First-principles data

With r2SCAN+rVV10, we obtain for VRhS₄ [Ima2, orthorhombic] an E_f of -0.8 eV/atom.
With DFT (r2SCAN), we obtain for Zn₃Ba₂Se₅ [I4/mmm, tetragonal] an E_f of -1.1 eV/atom.
Calculations on CoCuBi₂O₆ [Pnma, orthorhombic] with r2SCAN+U+rVV10 yield an E_f of -1.2 eV/atom.
Calculations on Cu₄PdNi₂Co₃ [P4/mmm, tetragonal] with DFT (r2SCAN) yield an E_f of 0.0 eV/atom.
Calculations on Al₄Ti₂C₅ [R3̄m, rhombohedral] with DFT (r2SCAN) yield an E_f of -0.4 eV/atom.
Calculations on CrSb₂O₄ [P4₂/mbc, tetragonal] with DFT (r2SCAN) yield an E_f of -1.6 eV/atom.
With DFT (r2SCAN), we obtain for Fe₉Si [R3̄m, rhombohedral] an E_f of -0.1 eV/atom.
Calculations on Ge2SiS6 [I212121] with r2SCAN+rVV10 yield an E_f of -0.5 eV/atom.
With DFT (PBEsol), we obtain for FeCoSi [Pnma] an E_f of -0.5 eV/atom.
Calculations on ReAg₂Cl₆ [P3̄1m, trigonal] with DFT (r2SCAN) yield an E_f of -0.8 eV/atom.
With DFT (r2SCAN), we obtain for Cr₂WV [P3̄m1, trigonal] an E_f of 0.0 eV/atom.
Calculations on InFeCa [I4/mmm, tetragonal] with DFT (r2SCAN) yield an E_f of 0.0 eV/atom.
Calculations on RhPbO₃ [Pnma, orthorhombic] with DFT (PBEsol) yield an E_f of -0.9 eV/atom.
With DFT (r2SCAN), we obtain for UZnCaO₅ [P2₁/c, monoclinic] an E_f of -2.9 eV/atom.
With r2SCAN+rVV10, we obtain for Cr3OsO6F2 [P21212] an E_f of -2.2 eV/atom.
With DFT (r2SCAN), we obtain for HfB4C2 [I4/mmm] an E_f of 0.2 eV/atom.
Calculations on Cu₃GeO₅ [P1̄, triclinic] with DFT (r2SCAN) yield an E_f of -1.1 eV/atom.
With DFT (r2SCAN), we obtain for LiBe4H5(BH4)4 [I-4] an E_f of -0.1 eV/atom.
With DFT (r2SCAN), we obtain for Rh2Pt3Zn3 [Pmmm] an E_f of -0.4 eV/atom.
With DFT (r2SCAN), we obtain for AgPt2S3 [C2/m] an E_f of -0.4 eV/atom.
With DFT (r2SCAN), we obtain for Al₂HfNd [P2₁/m, monoclinic] an E_f of -0.4 eV/atom.
With DFT (r2SCAN), we obtain for BeBa₄Li₄B₂₉ [P4mm, tetragonal] an E_f of -0.4 eV/atom.
Calculations on MnCr₂Ge [P4̄2m, tetragonal] with DFT (r2SCAN) yield an E_f of 0.0 eV/atom.
With r2SCAN+rVV10, we obtain for TiO(NO3)2 [Pnma] an E_f of -1.2 eV/atom.
With r2SCAN+rVV10, we obtain for Cu₃WAs₄ [Cm, monoclinic] an E_f of 0.0 eV/atom.
With DFT (r2SCAN), we obtain for WOs7 [P-6m2] an E_f of 0.0 eV/atom.
With r2SCAN+rVV10, we obtain for TiSe₂ [P3̄1m, trigonal] an E_f of -1.2 eV/atom.
Calculations on SrBiNbO5 [Pca21] with DFT (r2SCAN) yield an E_f of -2.6 eV/atom.
Calculations on Al₃Mn [Pm3̄m, cubic] with DFT (r2SCAN) yield an E_f of -0.2 eV/atom. In the lab, Al3Mn (phase not stated) shows a formation enthalpy of -0.166 eV/atom (298 K).
Calculations on Ra₄CsB₃N₆ [Im3̄m, cubic] with DFT (r2SCAN) yield an E_f of -1.0 eV/atom.
Calculations on Ni₅Sr [Pnma, orthorhombic] with DFT (r2SCAN) yield an E_f of 0.0 eV/atom.
With r2SCAN+rVV10, we obtain for CrInZn₂S₅ [P3m1, trigonal] an E_f of -0.9 eV/atom.